Simulation summary

## Ca₃Cr₃(PO₄)₄ (P1̄, no. 2), (100) slab, Ca-terminated, with O beneath
r2SCAN+U results
moment within spheres of topmost atoms (Cr): 3.05 μB

## PtSnSe (Pca2₁, no. 29), (100) slab, SnSe-terminated, with 2 Pt beneath, from the bulk band edges
HSE06 results
ionization energy: 5.3 eV